DFT results

[r2SCAN] Zr2Se [P63/mmc]: shear modulus = 55 GPa, Young's modulus = 142 GPa